Calculated properties

crystal & symmetry & case & method & remark & result \\
\hline
Nb$_{2}$Se$_{2}$Te$_{4}$W & P3m1 & neutral Nb vacancy (VNb) (site 2 of 2), 36-atom host supercell, chemical potentials taken from the elemental phases & PET-OMAD-S (machine-learned potential) & doubtful: it includes the strain energy of another functional's geometry & formation energy 2.71 eV \\
BaCu$_{4}$P$_{2}$ & R-3m & (10-11)-oriented surface, d$_{slab}$ = 6.9 Å & HSE06 & doubtful: the cells may differ in a second way, such as a distortion that only some of them made, so their differences needn't come from the stated change & density of states within about 0.2 eV of the Fermi level 0.195 states/eV per atom \\
In$_{2}$LaSn & P4/mmm & Ba at the La position (BaLa), 1 in every 8 substituted & PBEsol & - & density of states within about 0.4 eV of the Fermi level 0.508 states/eV per atom \\
uranium trisilicide & Pm-3m & (111)-oriented surface, d$_{slab}$ = 11.5 Å & HSE06 & - & work function 3.68 eV \\
In$_{2}$Sb$_{2}$Se$_{3}$Te$_{3}$ & P1 & 2D sheet, 2-layer & rVV10 & doubtful & work function 5.38 eV \\
HfCoPt2 & P4/mmm & Au substituting for Pt, 12.5% Au & PBEsol+DMFT & - & largest lasting moment of a d shell in the paramagnet 0.446 μB; largest instantaneous moment of a d shell 1.463 μB \\
Al$_{2}$C$_{2}$Hf$_{3}$Ta & P3m1 & Zr at the Hf position (ZrHf) (site 2 of 3), 1 in every 12 substituted & r2SCAN & - & lattice constant a 3.211 Å; lattice constant c 14.27 Å; mean distance from the doped site to its 3 nearest neighbours 2.273 Å; change in volume per atom 0.324 % \\
Cl$_{3}$TlZn & C2/m & (001)-oriented surface, d$_{slab}$ = 4.9 Å & r2SCAN & - & surface energy 0.07 J/m² \\